First-principles data

a-GeS₂, reaction Ge-S + H2S → Ge-SH + H-S of one molecule with one Ge-S bond, for one representative 2.21 Å Ge–S bond, attacked Ge coordinated by 4 S, leaving S by 2 Ge, Ge–S–Ge angle 98°; r2SCAN on r2SCAN+rVV10 geometries (remark: not checked against measurements; a learned potential made the glass); energy of the molecule beside the bond before it reacts (relative to the free gas and the empty glass) 0.65 eV
amorphous HfAl2O5, reaction Hf-O + NH3 → Hf-NH2 + H-O of one molecule with one Hf-O bond, at one 2 Å bond picked as typical, with the attacked Hf bonded to 7 O, and the leaving O to 1 Al and 2 Hf at angles of 103° and 121° to the bond; PBE0-D3(BJ) on r2SCAN+rVV10 geometries (remark: not checked against measurements; a learned potential made the glass; the search is unsure in glasses with a metal); energy of the molecule beside the bond before it reacts (relative to the free gas and the empty glass) 0.60 eV
P2O5-SiO2 glass with an atomic ratio Si:P of 8:1 (model composition Si₃₂P₄O₇₄), reaction P=O + HCl → P(Cl)-OH of one molecule with one P=O bond, representative site with d(P=O) = 1.45 Å, nearest-neighbour O at 1.45, 1.55, 1.55 and 1.59 Å from the attacked P, =O atom bound to 1 P; PBE0-D3(BJ) on r2SCAN+rVV10 geometries (remark: not checked against measurements; the glass is a bond-switching model); energy of the molecule beside the bond before it reacts (relative to the free gas and the empty glass) -0.28 eV
H-containing amorphous SiBCN (8 at.% H, simulated as Si₂₈B₂₄N₅₄C₈H₁₀), reaction Si-N + CH3OH → Si-OCH3 + H-N of one molecule with one Si-N bond, at one 1.84 Å bond selected for low transition-state and product energies, attacked Si coordinated by 4 N, leaving N by 3 Si, Si–N–Si angles of 108° and 129° to the breaking bond; PBE0-D3(BJ) on r2SCAN+rVV10 geometries (remark: not checked against measurements; the glass is a bond-switching model; this glass's gap and easiest reactions may be those of defects); energy of the molecule beside the bond before it reacts (relative to the free gas and the empty glass) -1.05 eV
H-containing amorphous SiOCN (11 at.% H, simulated as Si₄₀O₄₀N₁₈C₁₀H₁₄), reaction Si-C + HCl → Si-Cl + H-C of one molecule with one Si-C bond, reacting bond Si–C, d = 2.03 Å, one site picked for a low TS, attacked Si: 1 O, 1 N, 2 C neighbours, leaving C: 4 Si neighbours at 99°, 115°, 116° to the bond; r2SCAN on r2SCAN+rVV10 geometries (remark: not checked against measurements; the glass is a bond-switching model); energy of the molecule beside the bond before it reacts (relative to the free gas and the empty glass) -0.29 eV